First-principles data

r2SCAN+rVV10 predicts that CaMgTe2 (P3m1) has a compression modulus of 35 GPa.
r2SCAN gives Zn2SbN3 (Imm2) a compression modulus of 149 GPa.
r2SCAN predicts that NbV2C (Cmcm) has a compression modulus of 256 GPa.
r2SCAN+rVV10 gives Sb2B3N3Te2Br2 (P321) a compression modulus of 47 GPa.
r2SCAN+U gives MnVO4 (P21) a compression modulus of 100 GPa.
r2SCAN+rVV10 gives RhHgCd (Pmmm) a compression modulus of 110 GPa.
r2SCAN gives FePd (P21/m) a compression modulus of 171 GPa.
r2SCAN predicts that ZnBeWMoN4 (Pm) has a compression modulus of 280 GPa.